DFT results

1. Mg2CdZn3O6 (Pm, #6), neutral Mg vacancy (VMg) (site 1 of 2), 24-site supercell, all Δμ = 0 relative to the elemental phases: r²SCAN+D3(BJ)-ATM defect formation enthalpy ΔHf 8.89 eV
2. Nb3Mo9Al4 (P-4m2, #115), neutral Mo vacancy (VMo) (site 3 of 3), 32-site supercell, all Δμ = 0 relative to the elemental phases: LAK (remark: doubtful: it includes the strain energy of another functional's geometry) defect formation enthalpy ΔHf 2.54 eV
3. NbW3Si8 (P4/mmm, #123), neutral W vacancy (VW) (site 2 of 2), 48-site supercell, all Δμ = 0 relative to the elemental phases: HSE06 (remark: doubtful: it includes the strain energy of another functional's geometry) defect formation enthalpy ΔHf 4.12 eV
4. Cu3ZnAl2 (Imma, #74), neutral Al antisite on the Zn site (AlZn), 24-site supercell, all Δμ = 0 relative to the elemental phases: SevenNet-l3i5 (machine-learned potential) (remark: doubtful: it relaxed to a cell whose proportions differ from the given one's by over 8%) defect formation enthalpy ΔHf -0.10 eV
5. Mg2Cd3ZnSe6 (Cm, #8), neutral Mg vacancy (VMg) (site 1 of 2), 36-site supercell, all Δμ = 0 relative to the elemental phases: PET-OMat-S (machine-learned potential) defect formation enthalpy ΔHf 4.28 eV
6. CdZn3S3Se (P3m1, #156), neutral Zn vacancy (VZn) (next to 4 S), 32-site supercell, all Δμ = 0 relative to the elemental phases: MACE-MPA-0 (machine-learned potential) defect formation enthalpy ΔHf 3.14 eV
7. ZrNbTi6Si8 (P2/m, #10), neutral Ti vacancy (VTi) (site 4 of 4), 32-site supercell, all Δμ = 0 relative to the elemental phases: PET-OMat-S (machine-learned potential) defect formation enthalpy ΔHf 2.08 eV
8. Cd2Hg2SSe3 (Pm, #6), neutral Hg vacancy (VHg) (next to 4 Se), 32-site supercell, all Δμ = 0 relative to the elemental phases: LDA (remark: doubtful: it includes the strain energy of another functional's geometry) defect formation enthalpy ΔHf 2.56 eV
9. Sr2Rh4InAs3 (P-4m2, #115), neutral Rh vacancy (VRh) (site 2 of 3), 30-site supercell, all Δμ = 0 relative to the elemental phases: PET-OMat-S (machine-learned potential) defect formation enthalpy ΔHf 1.16 eV
10. Zn6S3Se2Te (P3m1, #156), neutral S vacancy (VS) (site 2 of 3), 36-site supercell, all Δμ = 0 relative to the elemental phases: HSE06 (remark: doubtful: it includes the strain energy of another functional's geometry) defect formation enthalpy ΔHf 3.85 eV
11. TaMoIr2 (P4/mmm, #123), neutral Ta vacancy (VTa), 32-site supercell, all Δμ = 0 relative to the elemental phases: HSE06 (remark: doubtful: it includes the strain energy of another functional's geometry) defect formation enthalpy ΔHf 5.40 eV
12. CaAu2GaGe (P4/nmm), neutral Au-on-Ge antisite, 30-atom cell, from the pure elements: rMS-RPBEl (remark: doubtful: it includes the strain energy of another functional's geometry) defect formation enthalpy ΔHf 0.59 eV
13. Mg3Y3IrAgCu (P3, #143), neutral Ir antisite on the Mg site (IrMg), 27-site supercell, all Δμ = 0 relative to the elemental phases: SevenNet-0 (machine-learned potential) defect formation enthalpy ΔHf -0.73 eV
14. Ca3As2P (P-62m, #189), neutral As antisite on the P site (AsP), 36-site supercell, all Δμ = 0 relative to the elemental phases: r2SCAN defect formation enthalpy ΔHf 0.03 eV
15. BiInSb6Te12 (P1, #1), neutral Te vacancy (VTe) (site 1 of 12), 40-site supercell, all Δμ = 0 relative to the elemental phases: r²SCAN+D4 defect formation enthalpy ΔHf 1.65 eV
16. Ta4Al2CN (P-3m1, #164), neutral N vacancy (VN), 32-site supercell, all Δμ = 0 relative to the elemental phases: PBEsol defect formation enthalpy ΔHf 2.04 eV